At the r²SCAN level, NbRu6Sc5 [No. 71] shows a root-mean-square Fermi velocity of 6.03 10⁵ m/s, a plasma frequency along a of 5.40 eV, a plasma frequency along b of 6.26 eV and a plasma frequency along c of 5.58 eV.